| Formula | Space group | Case | Functional | Calculated minimum vertical band gap [eV] |
|---|---|---|---|---|
| dolomite (CaMgC2O6) | - | +1.5% axial strain along [0001] at fixed cross-section | DD-RSH-CAM | 10.67 |
| lithium thallium bromide Li3Tl2Br5 | C2/m | (001)-plane biaxial strain: +1%, cell clamped out of plane | HSE06 | 4.300 |